Q: What does a model fitted to full electron-phonon transport (PBEsol, on bands fitted to HSE06's, with spin-orbit coupling) give for chalcopyrite BeSiP2?
A: The optimal orientation-averaged p-type S²σ from a model fitted to full e-ph matrix elements is 49 μW/(cm K²).

Q: What does r²SCAN give for CuIn3P2S2 (P-4m2)?
A: The E_f is -0.50 eV/atom.

Q: What does r²SCAN give for rhombohedral nickel copper silicide (Ni2CuSi4) (R-3m)?
A: The volume per atom is 13.2 Å^3/atom.

Q: What does r²SCAN give for a (10-1)-oriented surface of monoclinic calcium manganese oxide (Ca5MnO6) (C2/m)?
A: The surface formation energy is 0.76 J/m2.

Task: estimate the HSE result for monoclinic Cu6Zn3Sn3Se4S8 (Cm).
Answer: calculated smallest valence-to-conduction band separation at the same k-point 0.93 eV and calculated energy gap including spin-orbit interaction 0.92 eV

Task: estimate the r²SCAN result for half-Heusler YNiSb.
Answer: elastic shear modulus 61 GPa and tensile modulus 152 GPa

Q: What does r²SCAN give for the (103) surface of MgIn2Te4 (I-4)?
A: The surface formation energy is 0.41 J/m2.

Task: estimate the r²SCAN result for HgIn2O4 (Fd-3m).
Answer: ρ 8.22 g/cc, energy above the convex hull of competing phases 23 meV per atom and cohesive energy of the solid 3.79 eV/atom

Task: estimate the r²SCAN result for cubic vanadium gallium nitride (V3Ga2N) (P4132).
Answer: ρ 7.22 g/cc, energy above the convex hull of competing phases 5 meV per atom, cohesive energy of the solid 4.77 eV/atom and total DOS at the Fermi energy 0.45 per eV per atom
Experimentally, it has a density of 7.01 g/cm³ (cubic, calculated from lattice parameter).

Task: estimate the Meep, on r2SCAN result for orthorhombic lanthanum copper antimonide (LaCu2Sb2) (Cmcm).
Answer: photomask dense-line image contrast 93.1 % and best focus (BF) difference between two pitches on the photomask 10.2 nm

Task: estimate the r²SCAN result for monoclinic gallium aluminum telluride (Ga2AlTe3) (C2/m).
Answer: ε_∞ (r2SCAN) 7.81

Task: estimate the r²SCAN result for a (101)-oriented surface of orthorhombic calcium titanium oxide (Ca2TiO4) (Pbam).
Answer: surface formation energy 0.92 J/m2

Task: estimate the r2SCAN+rVV10 result for a (0001)-oriented surface of hexagonal Bi2Ge2Te5.
Answer: ionization energy 5.20 eV

Q: What does r²SCAN give for a (102)-oriented surface of tetragonal silver zinc aluminum sulfide (AgZn2AlS4) (I-42m)?
A: The surface formation energy is 0.56 J/m2.

Q: What does r2SCAN+rVV10 give for orthorhombic holmium gallium telluride (Ho3GaTe2) (Immm)?
A: The elastic shear modulus is 38 GPa and the tensile modulus is 96 GPa.

Task: estimate the r2SCAN+U result for tetragonal strontium titanium vanadium oxide (Sr3TiVO7) (I4mm).
Answer: E_f -3.20 eV/atom